Q: What does r2SCAN give for SrPd3Zn2 in #191?
A: The V/N is 18 Å3/atom.

Task: estimate the r2SCAN+rVV10 result for BaMg2IrH8 in R-3m.
Answer: V/N 11 Å3/atom

Q: What does r2SCAN give for Ta2AuN in #187?
A: The V/N is 14 Å3/atom.

Task: estimate the r2SCAN result for IrGeP in P213.
Answer: V/N 17 Å3/atom

Q: What does r2SCAN give for Sr2SnO4 in #64?
A: The V/N is 15 Å3/atom.

Task: estimate the HSE06 result for TaO2F in #51.
Answer: V/N 15 Å3/atom

Q: What does r2SCAN give for LiMgBO3 in #15?
A: The V/N is 9 Å3/atom.

Q: What does r2SCAN+rVV10 give for BaRhH2 in P4/mmm?
A: The V/N is 14 Å3/atom.